Within HSE06 on r²SCAN geometries, the metal with the most spin at interstitial H (charge 0; with a neutral H atom or a hole on O) in amorphous InGaZnO4 of low density (5.24 g/cm³) (remark: a learned potential made the glass; the isotropic part lacks core polarization; such forms are almost never the stable ones; some sites ionize in HSE06) is found to have an isotropic ⁶⁷Zn hyperfine coupling (mean over 6 sites where that is Zn) of -43.0 MHz, an isotropic ⁶⁷Zn hyperfine coupling (lowest of 6 sites where that is Zn) of -82.0 MHz, an isotropic ⁶⁷Zn hyperfine coupling (highest of 6 sites where that is Zn) of 5.0 MHz and a scatter (1σ) of the isotropic ⁶⁷Zn hyperfine coupling (over 6 sites where that is Zn) of 35 MHz.